Computed values

We ran MACE-MPA-0 (machine-learned potential) on Ta₂NbWCu₂ (Cmmm) (remark: without LO-TO splitting) and found that its highest zone-center phonon is 202 cm⁻¹.